First-principles data

Calculations on In2AlGaTe3Se (Cm) with HSE06 yield an excess enthalpy over a mechanical mixture of Cm In2AlGaSe4 and Cm In2AlGaTe4 of 0.076 meV/atom.